crystal  case  theory  ²⁷Al CQ [MHz]  atomic spin population (Voronoi partitioning) [electrons]
α-aluminium oxide  H in an interstitial position complexed with Ge at the Al position (Hᵢ–Ge_Al), charge -1, spin 1/2, about C3 symmetry, nucleus: Al with 6 O at 1.80 to 1.99 Å, 3.83 Å from the atom with the most spin, mean of 3 alike  PBEsol on HSE06 geometries  -4.52  0.002